crystal  space group  system  theory  remark  result
P diffusing outward at the Si-terminated (111) surface of TiSi<sub>2</sub> in the C54 structure  -  axes a < b < c, 1.5 P atoms/nm², from its most stable site 2.15 to 4.3 Å deep to that up to 2.15 Å deep  r2SCAN+rVV10 on rescaled rev-vdW-DF2 geometries  not checked against measurements; the clean surface is partly reconstructed; metastable, as a structure with a displaced host atom lies over 1 eV lower; the saddle leads to a state with a displaced host atom; not the effective barrier, as the route passes a lower minimum that would trap the atom  E<sub>TS</sub> − E<sub>IS</sub> without zero-point energy 0.03 eV
Os  P6<sub>3</sub>/mmc  Be substituting for Os at the I2 intrinsic stacking fault on (0001)  RPBE on r2SCAN geometries  not checked against measurements; the reference site may not be converged  segregation energy at the site closest to the fault plane (negative = bound) -0.266 eV
AlN  -  Zr dopant on an Al site complexed with a N vacancy defect (Zr<sub>Al</sub>–Vac<sub>N</sub>), charge -1, spin 1/2, about Cs symmetry, nucleus: N with 4 Al at 1.87 to 1.95 Å, 3.52 Å from the atom with the most spin, mean of 2 alike  r2SCAN on HSE06 geometries  -  net unpaired spin inside the atomic Voronoi polyhedron 0.061 electrons
N substituting for O at the (101) twin boundary in monoclinic HfO2  -  charge -1, one solute atom per 0.82 nm²  DD-PBE0  not checked against measurements; no finite-size charge correction  segregation energy at the most stable site, relative to a substitutional site in bulk HfO<sub>2</sub> (negative = favorable segregation) -0.19 eV
amorphous SiO<sub>2</sub> with a surface F coverage of 4.1 nm⁻²  -  etch step (*O)3SiF + CF2(g) → (*O)2SiF-CF2-*O (CF2 inserting into the Si-O back bond), Si centre, initial bonds to F/O/O/O of 1.56/1.61/1.62/1.64 Å, 1.62 Å bond ruptured, surface supercell of 1.45 nm²  RPBE//r2SCAN+rVV10  r2SCAN+rVV10 missed its lab check on barriers; one patch of a glass that a learned potential made; one site of one small amorphous model; the surface is metastable, as it has a lower form  activation energy from the adsorbed state 0.44 eV; E(TS) − E(separated reactants) 0.72 eV; E<sub>a</sub> (reverse) 1.67 eV; effective barrier (largest energy rise from an earlier to a later state along the pathway) 0.72 eV
initially adsorbate-free anatase TiO<sub>2</sub>(001) with 5.5 × 10¹⁴ O atoms/cm² replaced, 2 Cl for each O  -  reaction O(surface) + 2 HCl(g) → 2 Cl(surface) + H2O(g), 1.28 nm² supercell  HSE06//r2SCAN+rVV10  not checked against measurements; a rebuilt layer, which a real surface needn't reach; the starting surface has a lower form  mean ΔE<sub>rxn</sub> from zero up to this coverage -1.01 eV; mean differential reaction energy over the coverage step from 3.1 per nm² to this coverage -0.24 eV
amorphous hydrogenated carbon (a-C:H) containing 36 at.% hydrogen (C<sub>96</sub>H<sub>54</sub> model)  -  reaction C-C + HBr → C-Br + H-C of one molecule with one C-C bond, at one 1.57 Å bond picked as typical, with the attacked C bonded to 1 H and 3 C, and the leaving C to 4 C at angles of 98°, 104° and 121° to the bond, with the molecule beside it, before it reacts  r2SCAN+rVV10  the glass is a bond-switching model  q<sub>Bader</sub>(attacked C) 0.02 e; Bader charge on the leaving C atom 0.01 e; Bader charge on the Br atom of the molecule -0.24 e; Bader charge q(H) of the transferred atom 0.21 e
Si adatom overlayer on Ir(100)  -  supercell area of 1.19 nm²  optB88-vdW//rev-vdW-DF2  -  average formation energy per adsorbate at a coverage of 0.8 nm⁻², relative to gas-phase SiH<sub>4</sub> and H<sub>2</sub> -2.31 eV; average formation energy per adsorbate at a coverage of 2.5 nm⁻², relative to gas-phase SiH<sub>4</sub> and H<sub>2</sub> -2.33 eV; average formation energy per adsorbate at a coverage of 5.0 nm⁻², relative to gas-phase SiH<sub>4</sub> and H<sub>2</sub> -2.22 eV; average formation energy per adsorbate at a coverage of 6.7 nm⁻², relative to gas-phase SiH<sub>4</sub> and H<sub>2</sub> -2.15 eV; average formation energy per adsorbate at a coverage of 10.1 nm⁻², relative to gas-phase SiH<sub>4</sub> and H<sub>2</sub> -1.48 eV; average formation energy per adsorbate at a coverage of 16.8 nm⁻², relative to gas-phase SiH<sub>4</sub> and H<sub>2</sub> -0.88 eV
GaInZnO<sub>4</sub>  R3m  Mn dopant on a Zn site (Mn<sub>Zn</sub>), ordered cell, q = +3, 2 unpaired spins, no phonon-electron scattering, n<sub>def</sub> = 1e20 cm⁻³, isotropic average  r2SCAN + T-matrix and Boltzmann transport  this method missed its lab check on dopants that give free carriers; the defect's scattering is probably a little low; leaves out scattering by the defect's spin or reorientation; the real, disordered material conducts heat much less well  phonon heat conductivity at a temperature of 200 K 24.3 W/m-K; phonon heat conductivity at a temperature of 400 K 12.2 W/m-K; phonon heat conductivity at a temperature of 600 K 8.25 W/m-K
encounter complex in the gas-phase protolytic reaction of MoO<sub>2</sub>Cl<sub>2</sub> with CH<sub>3</sub>SH yielding MoO<sub>2</sub>(CH<sub>3</sub>S)Cl and HCl  -  singlet state  ωB97X-D3(BJ)  -  length of the Mo–Cl bond that is cleaved in the reaction 2.33 angstrom; Mo-Cl Mayer bond order (bond broken by the reaction) 0.89; length of the H–S bond that is cleaved in the reaction 1.34 angstrom; H-S Mayer bond order (bond broken by the reaction) 0.95; Mo–S separation for the bond created by the reaction 2.62 angstrom; Mo-S Mayer bond order (bond formed by the reaction) 0.54
Au on Si's site near the interface of Si4O5N2 on Si(001)  -  3.4 Å into the Si from interface 1  r²SCAN  one site in one model  thermodynamic transition level ε(0/-1) relative to the Si valence band maximum 0.34 eV
pristine Mo(110)  -  band of the C-H stretch of CH2 bonded to two Mo and N (the lower in wavenumber of 2 such; one mode per cell) at the reacting site after the step NMe2* → MeN=CH2* + H* (earlier: NMe2 is adsorbed alone), 1.1 nm² surface cell  PBEsol  such values missed their lab check in r2SCAN+rVV10; the product may have lower forms  harmonic frequency 2238 1/cm
amorphous GaZnO_x (Ga/Zn = 2/1)  -  Ga atom (bonded to 4 O; 3.87 Å from the defect) at an O vacancy holding two H (charge +2; as one H on metal and a hydroxyl; the missing O was bonded to 2 Ga and 1 Zn; nearest metals Ga at 1.8 Å, Ga at 1.9 Å, Zn at 3.2 Å, Ga at 3.4 Å and Ga at 3.5 Å)  LAK on r2SCAN geometries  such values missed their lab check; a learned potential made the glass  C_Q (e²qQ/h) of ⁷¹Ga -21.6 MHz
amorphous InGaO_x (In/Ga = 1/1)  -  In atom (with a share of the trapped electrons; neighbours O at 2.15, 2.18, 2.23 and 2.27 Å; nearest metal In at 2.77 Å; 3.96 Å from the defect) at interstitial H (charge -1; as a hydroxyl; nearest metals Ga at 2.4 Å, In at 2.5 Å, In at 2.6 Å, Ga at 2.6 Å and Ga at 2.8 Å)  r²SCAN  not checked against measurements; a learned potential made the glass; it may ionize in a larger cell; metals trap two of the electrons, and in HSE06 such forms are almost never as stable as charge +1; includes a lasting rearrangement of the glass; without the cell's charged background, about 0.2 eV higher per unit of positive charge; with the core hole its sign may differ  initial-state chemical shift of the In 1s binding energy from its mean in the defect-free film 0.12 eV; initial-state ΔBE(In 1s) vs. the same atom without the defect 0.11 eV
gaseous InEtCl  -  name: chloro(ethyl)indium  binary-encounter-Bethe (BEB) theory on G0W0 levels//ωB97X-D3(BJ)  not checked against measurements  electron-impact total ionization cross section (TICS) at 50 eV 13.9 Å²; electron-impact total ionization cross section (TICS) at 70 eV 14.4 Å²; electron-impact total ionization cross section (TICS) at 100 eV 13.9 Å²; electron-impact total ionization cross section (TICS) at 200 eV 11.0 Å²; electron-impact total ionization cross section (TICS) at 500 eV 6.51 Å²; electron-impact total ionization cross section (TICS) at 1000 eV 3.97 Å²
zircon-type ZrSiO<sub>4</sub>  -  La dopant on a Zr site complexed with a N dopant on an O site (La<sub>Zr</sub>–N<sub>O</sub>), energetically preferred configuration in each charge state  HSE06  the pair may not be bound; the supercell may bias an open shell's anisotropy; not checked against measurements  (-1/-2) charge transition level above the VBM at -1.5% hydrostatic volume change 2.960 eV; (-1/-2) charge transition level above the VBM at +1.5% hydrostatic volume change 2.884 eV; ε(-1/-2) − E<sub>VBM</sub> at -2% biaxial (001) strain 2.913 eV; ε(-1/-2) − E<sub>VBM</sub> at +2% biaxial (001) strain 2.913 eV; ε(-1/-2) − E<sub>VBM</sub> for the lowest-energy orientation under [100] uniaxial stress at -1% strain 2.934 eV; ε(-1/-2) − E<sub>VBM</sub> for the lowest-energy orientation under [100] uniaxial stress at +1% strain 2.936 eV
CoSi2  Fm-3m  Sn on Si's site near Si on Co's site  PBEsol  not checked against measurements  formation energy relative to the Sn_Co substitution -0.39 eV
reaction cyclo[C(CH2CH3)CH2CH2CHCH]* → EtCpH* + H* on Al-terminated Ni2Al3(10-11)  -  EtCpH: 1-ethylcyclopentadiene  r2SCAN+rVV10//rev-vdW-DF2  the same calculation in rev-vdW-DF2 missed its lab check  activation energy from the adsorbed reactant 1.16 eV
MgO  Fm-3m  Al on Mg's site next to N on O's site, in its lowest form at each charge  DD-r2SCAN  not checked against measurements  Ω<sub>rel</sub> for q = +1 with E<sub>F</sub> at the valence-band maximum -0.6 Å^3; relaxation volume for q = +1, E<sub>F</sub> at the CBM 9.8 Å^3
polar orthorhombic (Pca21) HfO2 with Ca on 3.12% of the cation sites, compensating vacancies on 1.56% of the O sites and uncompensated vacancies on 1.56% of the O sites  -  stress-free, one quasi-random Hf31CaO62 cell  r2SCAN+rVV10  not checked against measurements  K<sub>VRH</sub> 219 GPa; G<sub>H</sub> 111 GPa
Sb<sub>2</sub>Te<sub>3</sub>  -  lattice Sb atom given an initial recoil energy, tetradymite, 6 Te neighbours, 140 atoms, 0 K, r2SCAN+rVV10 lattice, kick direction [-0.49 -0.51 1 -0.26], 24° off the nearest bond, impact parameter 1.3 Å at the Te atom 2.9 Å downstream, one simulation after a 13.1 eV kick  RPBE on r2SCAN geometries  not checked against measurements  highest potential energy of any trajectory frame, referenced to the ideal crystal 9.59 eV
thermal ALD of Pt on Pt(111) from Pt(CH2CHCH2)2, then O2, then H2  -  doses: 10 Pa for 2 s then 100 Pa for 10 s then 100 Pa for 10 s, with 5 s purges  a mean-field microkinetic model on RPBE//rev-vdW-DF2 (worse than guessing on published processes)  this model missed its lab check; the precursor already loosens a ligand as it lands; the model has no sink for the precursor's carbon, so any that stays limits growth; unlimited, CVD-like growth from an endless supply of gas, with solid C favoured  net number of Pt atoms deposited per unit area per cycle at 300 °C 6.2 atoms/nm²; net number of Pt atoms deposited per unit area per cycle at 400 °C 4.3 atoms/nm²
Pd  Fm-3m  in shear on (111) along [-1-12], other stresses relaxed  r²SCAN  a lower, probably false magnetic state was set aside; past the first instability in r2SCAN  strain perpendicular to the slip plane at a shear strain of 10.5% 1.3 %; strain perpendicular to the slip plane at a shear strain of 14% 2.4 %; strain perpendicular to the slip plane at a shear strain of 17.5% 3.8 %; strain perpendicular to the slip plane at a shear strain of 21% 5.2 %; strain perpendicular to the slip plane at a shear strain of 21.9% 5.6 %; strain perpendicular to the slip plane at a shear strain of 22.8% 6.0 %
bare Ta(110)  -  surface Ta atom (bonded to 10 Ta, and to 2 C of the adsorbate; level with the adsorbate-free surface's top heavy atom; one of 2 alike) beside intact adsorbed hexafluoroacetylacetone (enol), coverage 0.81 per nm²  PBEsol ΔSCF on r2SCAN+rVV10 geometries  its lab check passed, but had no case like this  E<sub>B</sub>(Ta 4f7/2) (E<sub>F</sub> = 0, calibrated to one experimental line) 21.93 eV; Ta 4f7/2 binding energy shift relative to the substrate peak 0.36 eV
amorphous sp²-bonded BN  -  reaction B-N + H2S → B-SH + H-N of one molecule with one B-N bond, at one 1.48 Å bond picked for a low transition state and for a low product, with the attacked B bonded to 3 N, and the leaving N to 3 B at angles of 102° and 143° to the bond  PBE0-D3(BJ) on r2SCAN+rVV10 geometries  the glass is a bond-switching model; the highest of 2 saddles  theoretical band gap E<sub>g</sub> at Γ for the transition structure 4.32 eV
additional Be atom in organosilicate glass (SiCOH) with a 25% fraction of CH<sub>2</sub> bridging groups  -  Fermi level at the middle of the band gap  HSE06 on r2SCAN geometries  not checked against measurements; the glass is a bond-switching model; no lower charge was tried  charge state with the lowest formation energy 0.00 e
subsurface interstitial F under the Ti(0001) surface  -  1.9 F atoms/nm², most stable site 2.15 to 4.3 Å deep  r2SCAN+rVV10 on rescaled rev-vdW-DF2 geometries  the same calculation in rev-vdW-DF2 missed its lab check on pure metals; magnetic, but relaxed without spin  ΔE<sub>abs</sub> = E(host + F) + ½ E(H<sub>2</sub>, gas) − E(host) − E(HF, gas) -1.56 eV; energy relative to adsorbed F 1.73 eV
one O<sub>2</sub> molecule on free-standing graphene with an O_4V_2 defect (a divacancy whose 4 rim atoms are O)  -  in the physisorbed state  r2SCAN+rVV10  -  d(COM–sheet mid-plane) 2.69 angstrom; lateral COM distance from the defect centre 0.86 angstrom; acute angle between the molecule's axis and the sheet's normal 79 degrees; Bader charge q of the molecule -0.05 e; smallest separation between oxygen in the molecule and carbon in the sheet 3.05 angstrom; r<sub>min</sub> between molecular O and sheet O 3.03 angstrom
Zn_Si near the a-SiO<sub>2</sub>/a-InGaZnO<sub>4</sub> interface  -  at a depth of 1.1 Å in amorphous SiO<sub>2</sub> from interface 1, 4-fold coordinated by O  r²SCAN  one site in one model; includes a wider rearrangement of the stack; involves a charge at which the stack's own anions bond to each other; not converged with the cell's size; the same calculation in HSE06 missed its lab check  Fermi level above the amorphous InGaZnO<sub>4</sub> VBM at which charge states 0 and -2 have equal formation energy 0.30 eV
free-standing La<sub>2</sub>O<sub>3</sub> (11-20) thin film of 8 cation layers (hexagonal, P-3m1)  -  2 adsorbed HF per face per 41 Å² surface unit cell, indices based on a 3.9 × 3.9 × 6.1 Å unit cell  LDA on r2SCAN+rVV10 geometries  not checked against measurements  surface energy per unit area (mean of both faces, relative to the crystal and free HF at 0 K) -0.77 J/m2; energy relative to bulk hexagonal (P-3m1) phase and free HF at 0 K -249.1 meV per cation; reaction energy per HF taken up by the bare film (negative if exothermic) -2.571 eV
diffusion of the pair of substitutional S and a vacancy on Ru sites along the Σ3 (111)[1-10] symmetric tilt grain boundary in CsCl-type RuAl  -  -  RPBE  not checked against measurements; the defect's lowest form includes an antisite, and might come apart  segregation energy relative to the same defect in bulk RuAl (negative = favourable) -1.40 eV
Te migration in bulk Rh  -  -  RPBE  the same calculation in r2SCAN missed its lab check  relative energy of substitutional Te, referenced to the most stable Te state there 0.00 eV; energy of the Te_Rh–V_Rh pair relative to the most stable Te state there 1.16 eV